DFT results

Within HSE06 fit to orders, Ga$_{2}$CuO$_{4}$ (space group P2$_{1}$/m, No. 11) (transition: Néel) is found to have a Néel temperature in the mean-field approximation from a fit to HSE06 energies of magnetic configurations of 40 K, a Curie–Weiss temperature Θ$_{CW}$ from a spin-model fit to HSE06 energies of magnetic orders of 11 K, a magnon bandwidth W from a fit to HSE06 energies of magnetic configurations of 35 meV and a magnon velocity from HSE06 energy mapping of 5.7 km/s.